## VRu8 (I4/mmm, tetragonal)
GFN1-xTB (tight binding) results
remark: without LO-TO splitting
maximum zone-center phonon frequency (no LO-TO splitting): 218 cm^-1